DFT results

Cr2Pt (space group Fd-3m) | LDA | enthalpy of formation: -0.07 eV atom⁻¹
IrNbW2 (space group Ama2, orthorhombic) | AM05 (remark: doubtful: it includes the strain energy of another functional's geometry) | enthalpy of formation: -0.15 eV atom⁻¹
Pb2SrBr5Cl (space group Cm, monoclinic) | MS1 (remark: doubtful: it includes the strain energy of another functional's geometry) | enthalpy of formation: -1.45 eV atom⁻¹
SnLiCsCl6 (space group P312, trigonal) | HSE | enthalpy of formation: -1.53 eV atom⁻¹
NiMgO2 (space group P4/mmm, tetragonal) | SOGGA (remark: doubtful) | enthalpy of formation: -1.66 eV atom⁻¹
WZnN2 (space group P63mc, hexagonal) | BEEF-vdW | enthalpy of formation: -0.23 eV atom⁻¹
AlGaHgTe2SSe (space group P1, triclinic) | r²SCAN | enthalpy of formation: -0.59 eV atom⁻¹
SrCs2I3Cl (space group Immm, orthorhombic) | PET-MAD-S 1.6 (machine-learned potential) | enthalpy of formation: -2.15 eV atom⁻¹